Computed values

Calculations on monoclinic Ho$_5$YN$_6$ (C2/m) with r2SCAN shifted to the HSE06 gap (remark: 4f levels left out) yield a computed onset–gap separation (E$_{onset}$ − E$_{gap}$) of 0.46 eV, a photon energy hν at the 10 per micron onset of direct absorption of 1.48 eV, a direct contribution to the absorption coefficient at 589 nm of 20 per μm and a photovoltaic efficiency limit of a 0.5 μm film from direct optical transitions of 19.3 %.
With r2SCAN+rVV10 shifted to the HSE06 gap, we obtain for monoclinic Na$_4$PbGe$_2$Te$_6$ (C2) a computed onset–gap separation (E$_{onset}$ − E$_{gap}$) of 0.33 eV, a photon energy hν at the 10 per micron onset of direct absorption of 2.26 eV, a direct contribution to the absorption coefficient at 589 nm of 3.6 per μm and a photovoltaic efficiency limit of a 0.5 μm film from direct optical transitions of 20.4 %.
With r2SCAN shifted to the HSE06 gap, we obtain for trigonal BaMgAsH (P3m1) a computed onset–gap separation (E$_{onset}$ − E$_{gap}$) of 0.47 eV, a photon energy hν at the 10 per micron onset of direct absorption of 3.08 eV, a direct contribution to the absorption coefficient at 589 nm of 0.00 per μm and a photovoltaic efficiency limit of a 0.5 μm film from direct optical transitions of 4.4 %.
With r2SCAN shifted to the HSE06 gap, we obtain for monoclinic Sr$_5$NpN$_5$ (C2) a computed onset–gap separation (E$_{onset}$ − E$_{gap}$) of 0.04 eV, a photon energy hν at the 10 per micron onset of direct absorption of 1.64 eV, a direct contribution to the absorption coefficient at 589 nm of 6.1 per μm and a photovoltaic efficiency limit of a 0.5 μm film from direct optical transitions of 30.1 %.
With r2SCAN+rVV10 shifted to the HSE06 gap, we obtain for triclinic C$_{22}$H$_{24}$N$_4$O$_4$Zn (P$\bar{1}$) a computed onset–gap separation (E$_{onset}$ − E$_{gap}$) of 0.00 eV, a photon energy hν at the 10 per micron onset of direct absorption of 3.84 eV, a direct contribution to the absorption coefficient at 589 nm of 0.00 per μm and a photovoltaic efficiency limit of a 0.5 μm film from direct optical transitions of 9.9 %.
Calculations on trigonal W$_3$MoSe$_4$S$_4$ (P3m1) with r2SCAN+rVV10 shifted to the HSE06 gap yield a computed onset–gap separation (E$_{onset}$ − E$_{gap}$) of 0.99 eV, a photon energy hν at the 10 per micron onset of direct absorption of 2.19 eV, a direct contribution to the absorption coefficient at 589 nm of 6.5 per μm and a photovoltaic efficiency limit of a 0.5 μm film from direct optical transitions of 10.0 %.
Calculations on orthorhombic RbKPdS$_2$ (Imm2) with r2SCAN+rVV10 shifted to the HSE06 gap yield a computed onset–gap separation (E$_{onset}$ − E$_{gap}$) of 0.62 eV, a photon energy hν at the 10 per micron onset of direct absorption of 3.21 eV, a direct contribution to the absorption coefficient at 589 nm of 0.00 per μm and a photovoltaic efficiency limit of a 0.5 μm film from direct optical transitions of 4.3 %.
With r2SCAN+rVV10 shifted to the HSE06 gap, we obtain for Cs3Np2OCl10 (I4/mmm) a computed onset–gap separation (E$_{onset}$ − E$_{gap}$) of 0.01 eV, a photon energy hν at the 10 per micron onset of direct absorption of 1.13 eV, a direct contribution to the absorption coefficient at 589 nm of 0.018 per μm and a photovoltaic efficiency limit of a 0.5 μm film from direct optical transitions of 13.6 %.
With r2SCAN+rVV10 shifted to the HSE06 gap, we obtain for monoclinic LiTl$_3$O$_2$ (C2/m) a computed onset–gap separation (E$_{onset}$ − E$_{gap}$) of 0.23 eV, a photon energy hν at the 10 per micron onset of direct absorption of 2.10 eV, a direct contribution to the absorption coefficient at 589 nm of 10 per μm and a photovoltaic efficiency limit of a 0.5 μm film from direct optical transitions of 26.1 %.
Calculations on triclinic Ca$_5$Mo$_2$N$_7$ (P$\bar{1}$) with r2SCAN shifted to the HSE06 gap yield a computed onset–gap separation (E$_{onset}$ − E$_{gap}$) of 0.12 eV, a photon energy hν at the 10 per micron onset of direct absorption of 3.71 eV, a direct contribution to the absorption coefficient at 589 nm of 0.00 per μm and a photovoltaic efficiency limit of a 0.5 μm film from direct optical transitions of 14.4 %.
Calculations on tetragonal NaAg$_2$AsO$_4$ (I$\bar{4}$2m) with r2SCAN shifted to the HSE06 gap yield a computed onset–gap separation (E$_{onset}$ − E$_{gap}$) of 0.08 eV, a photon energy hν at the 10 per micron onset of direct absorption of 4.66 eV, a direct contribution to the absorption coefficient at 589 nm of 0.00 per μm and a photovoltaic efficiency limit of a 0.5 μm film from direct optical transitions of 15.3 %.
Calculations on triclinic BaMoF$_6$ (P$\bar{1}$) with r2SCAN+U shifted to the HSE06 gap yield a computed onset–gap separation (E$_{onset}$ − E$_{gap}$) of 2.90 eV, a photon energy hν at the 10 per micron onset of direct absorption of 5.97 eV, a direct contribution to the absorption coefficient at 589 nm of 0.00 per μm and a photovoltaic efficiency limit of a 0.5 μm film from direct optical transitions of 1.2 %.